{"formula": "Zr6RhBi2", "sg": "P-62m", "case": "(21-30) surface", "xc": "DFT (r2SCAN)", "specific surface energy [J/m²]": 1.45}